DFT results

Calculations on the reaction Si-O + CH3OH → Si-OCH3 + H-O of one molecule with one Si-O bond in phosphosilicate glass with one P to eight Si (modelled as Si32P4O74) (at one 1.63 Å bond picked for a low transition state and for a low product, with the attacked Si bonded to 4 O, and the leaving O to 2 Si at an angle of 126° to the bond, with the molecule beside it, before it reacts) with r2SCAN+rVV10 (remark: the glass is a bond-switching model) yield a leaving-group distance d(Si–O_lg) at the attacked Si of 1.64 angstrom, a Si–O_mol distance at the attacked Si of 5.19 angstrom, a d(O_molecule–H_transferred) of 0.97 angstrom and a leaving O–transferred H separation of 5.42 angstrom. Calculations on the reaction Si-O + HF → Si-F + H-O of one molecule with one Si-O bond in amorphous Na2Si2O5 (at one 1.64 Å bond picked as typical, with the attacked Si bonded to 4 O, and the leaving O to 2 Si at an angle of 130° to the bond, with the molecule beside it, before it reacts) with r2SCAN+rVV10 (remark: a learned potential made the glass; other bonds change too) yield a leaving-group distance d(Si–O_lg) at the attacked Si of 1.64 angstrom, a Si–F_mol distance at the attacked Si of 2.84 angstrom, a d(F_molecule–H_transferred) of 1.16 angstrom and a leaving O–transferred H separation of 3.40 angstrom.